Simulation summary

Li2Ca3N6 (#51) by DFT (r2SCAN) → nearest neighbours (N–N) 1.30 Å, nearest neighbours (Li–N) 2.23 Å, nearest neighbours (Ca–N) 2.40 Å
RbBaMnS4 (P21/m) by r2SCAN+rVV10 → effective density of valence states at 300 K 5.2e+19 per cm³, distance to the next valence band of its spin 0.00 eV, distance to the valence top of the other spin 0.27 eV
BaPt4P6 (C2/c) by DFT (r2SCAN) → hole mass (at 17° from a) 0.37 m_e, hole mass (along b) 0.49 m_e, hole mass (at 17° from the normal to the ab plane) 1.0 m_e
SrAg (#62) by DFT (r2SCAN) → interband ε2 (0.5 eV) 59, interband ε2 (0.75 eV) 47, interband ε2 (1 eV) 29, interband ε2 (1.25 eV) 18, interband ε2 (1.5 eV) 12, interband ε2 (2 eV) 8.4
ScSn (#141) by DFT (r2SCAN) → plasma frequency 3.11 eV, rms Fermi velocity 5.63 ×10⁵ m/s, resistivity times mean free path 29.4 ×10⁻¹⁶ Ω m², lowest plasma frequency 2.76 eV, highest plasma frequency 3.28 eV, resistivity times mean free path along best axis 26.7 ×10⁻¹⁶ Ω m²
C6H8Cl2CuN4 (P-1) by r2SCAN+rVV10 → magnetic moment 0.0 μB/atom
Sc8C3ON3 (#166) by DFT (r2SCAN) → elastic constant (C11) 316 GPa, elastic constant (C12) 101 GPa, elastic constant (C13) 98.5 GPa, elastic constant (C33) 315 GPa, elastic constant (C44) 126 GPa, elastic constant (C14) -0.5 GPa
TiCrSi4 (#3) by DFT (r2SCAN) → states at the Fermi level per eV per atom of its element (Ti 3d) 0.71, states at the Fermi level per eV per atom of its element (Cr 3d) 0.80, states at the Fermi level per eV per atom of its element (Si 3p) 0.084
IrPS (#14) by r2SCAN shifted to the HSE06 gap → theoretical onset above band gap 0.40 eV, onset of direct absorption at 10 per μm 2.81 eV, direct absorption at 589 nm 0.00 per μm, efficiency of an ideal solar cell 0.5 μm thick by direct absorption 9.7 %
Rb2YBiSe4 (P2/m) by r2SCAN+rVV10 → field gradient Vzz (Y) 1.62 ×10²¹ V/m², field gradient's asymmetry (Y) 0.02, field gradient Vzz (Bi) 4.40 ×10²¹ V/m², field gradient's asymmetry (Bi) 0.49, quadrupole coupling size (Bi) 44.9 MHz, highest NQR line (Bi) 7.34 MHz
Y2CuSi2 (C2/m) by DFT (r2SCAN) → log moment slope with log volume 0.19, hydrostatic bulk modulus 97.1 GPa
MnFeCoSb (#216) by r2SCAN with spin–orbit coupling → spin magnetisation 1.13 T
La3Ni2PdSn3 (P-62m) by DFT (r2SCAN) → permittivity at 633 nm (ε1) 3.3, permittivity at 633 nm (ε2) 22
Tl2CdNpCl8 (#10) by r2SCAN+rVV10 → magnetisation 0.094 T
Y6C2O3N (C2/m) by DFT (r2SCAN) → colour CIELAB (L*) 55, colour CIELAB (a*) -3, colour CIELAB (b*) 1, colour CIELAB (C*) 3
CrPd5Pt2 (#55) by DFT (r2SCAN) → sizes of spin moments (with spin-orbit coupling, Cr) 3.14 μB